An In_Sn center (7-fold site) in Pt3 Sn2 (Cmcm) (1 in 12) was studied in r2SCAN, where its density of electronic states g(E) within roughly 0.4 eV on either side of the Fermi level equals 0.376 states/eV per atom.

Within PBEsol, the Ir1 La3 Mg3 Pd2 (10-10) surface (P-62m) (19.4 Å film) is found to have a surface energy of 1.03 J m-2.

The (11-20) surface of LiCaSn (P-6m2) (4.9 Å film) was studied in HSE06, where its density of electronic states g(E) within roughly 0.2 eV on either side of the Fermi level equals 0.317 states/eV per atom.

ordered Cs1.5Rb0.5Li2SiO4 (P1) was studied in HSE06, where its computed energy gap equals 5.76 eV.

Within r2SCAN, the Ag1 Ca1 Sr1 (110) surface (C2/m) (16.1 Å film) is found to have a workfunction of 2.52 eV.

Within HSE06, Ca1 Ir1 Sr2 (Pnma) is found to have a density of electronic states g(E) within roughly 0.4 eV on either side of the Fermi level of 0.424 states/eV per atom.

An I_Se center in a sheet of Pt1 S1 Se1 (1 in 12) was studied in mBEEF (remark: doubtful: a missing or small moment may come from starting with too little spin, or none), where its computed energy gap between occupied and unoccupied states equals 0.000 eV.

Within r2SCAN, a two-dimensional structure of In3 Se4 is found to have a workfunction of 5.11 eV.

Within DSH, an As_Te center (next to 3 In) in Ag1 In5 Te8 (P-42m) (1 in 16) is found to have a computed energy gap between occupied and unoccupied states of 0.000 eV, a net magnetic moment of the simulation cell (spin only) of 1 μB and a largest atomic spin magnetic moment of 0.182 μB.

A Vac_C[0] center in Al1 C1 O1 Y1 (P63mc) (32-atom cell, from the pure elements) was studied in AM05 (remark: doubtful: it includes the strain energy of another functional's geometry), where its E_f equals 2.18 eV.

Within HSE06, K substituting for Rb in RbCaH2F (P4/mmm) (1 in 6) (remark: doubtful: it includes the strain energy of another functional's geometry) is found to have an energy of substitution of 0.07 eV.

An As_Ge center (site 2 of 13) in ordered Ge6.5Si0.5C (P1) (1 in 26) was studied in r2SCAN, where its energy of substitution equals 0.14 eV.

Within PBEsol, the tetragonal palladium(II) fluoride (001) surface (6.9 Å film) is found to have a workfunction of 5.48 eV.

Within r²SCAN+SOC, the (100) surface of NbPt2 (Immm) (5.6 Å film) is found to have a density of electronic states g(E) within roughly 0.2 eV on either side of the Fermi level of 0.993 states/eV per atom.

The (10-10) surface of MgZr6Bi2 (P-62m) (13.5 Å film) was studied in HSE06 (remark: doubtful: it includes the strain energy of another functional's geometry), where its surface energy equals 1.49 J m-2.

Within rVV10, Mo1 Se6 V2 (C2/m) (remark: doubtful) is found to have a density of electronic states g(E) within roughly 0.2 eV on either side of the Fermi level of 0.399 states/eV per atom.

A S_Cl center in cesium sodium iron chloride (Cs2NaFeCl6) (I4/mmm) (1 in 18) was studied in mTASK, where its net magnetic moment of the simulation cell (spin only) equals 14 μB and its largest atomic spin magnetic moment equals 4.201 μB.

Mo2 Ni1 Ru3 (P3m1) was studied in vdW-DF3-opt1, where its density of electronic states g(E) within roughly 0.2 eV on either side of the Fermi level equals 1.066 states/eV per atom.

Within r²SCAN+SOC, the Cu1 La3 (100) surface (Imm2) (7.2 Å film) is found to have a computed energy gap of 0.00 eV.

the Mo1 Ta8 (100) surface (I4/mmm) (14.7 Å film) was studied in r²SCAN+rVV10+SOC (remark: doubtful: it includes the strain energy of another functional's geometry), where its surface energy equals 3.01 J m-2.

A Vac_H[0] center (site 2 of 2) in Cs1 F4 H4 Mn1 O2 (C2/c) (24-atom cell) was studied in PBEsol, where its computed largest gap near E_F equals 1.079 eV and its computed energy gap between occupied and unoccupied states equals 0.709 eV.

Within optPBE-vdW, Te substituting for Se in Ti3Se (P1) (1 in 8) is found to have a density of electronic states g(E) within roughly 0.4 eV on either side of the Fermi level of 0.906 states/eV per atom.

Within PBEsol, a Ni_Ir center (site 3 of 3) in Ir3 Ru1 (C2/m) (1 in 24) is found to have an energy of substitution of 0.30 eV.

Au9 Mg2 Zn1 (P4/mmm) was studied in BEEF-vdW (remark: doubtful), where its density of electronic states g(E) within roughly 0.4 eV on either side of the Fermi level equals 0.276 states/eV per atom.

A sheet of ZrTeS4 was studied in LDA, where its electron affinity (EA) equals 5.24 eV.

Mn1 Mo3 V4 (Im-3m) was studied in LDA (VWN) (remark: doubtful: it includes the strain energy of another functional's geometry), where its energy of mixing ΔE_mix (reference states: VMo and VMn, both in space group Pm-3m) equals 38.34 meV per atom.

Mg1 Se4 Si1 Tl2 (I-42m) was studied in r2SCAN, where its electron band mass equals 0.31 m_0.

Ag1 Au9 Mg2 (P4/mmm) was studied in HSE06, where its density of electronic states g(E) within roughly 0.4 eV on either side of the Fermi level equals 0.233 states/eV per atom.

Within SevenNet-0+D3(BJ) (machine-learned potential), a neutral Se vacancy (site 5 of 7) in Zn8SSe7 (R3m) (48-atom cell, from the pure elements) is found to have an E_f of 3.64 eV.

Within HSE06, the Al1 Cu1 Hf1 Ir1 (110) surface (F-43m) (8.8 Å film) is found to have a workfunction of 4.12 eV.

Within r²SCAN+SOC, an Ag_Al[0] center (site 1 of 2) in Ag1 Al2 Ti1 (I-4m2) (36-atom cell) is found to have a density of electronic states g(E) within roughly 0.4 eV on either side of the Fermi level of 0.757 states/eV per atom.

the Hf1 Nb1 Zr3 (010) surface (P-1) (21.0 Å film) was studied in PBEsol, where its workfunction equals 3.82 eV.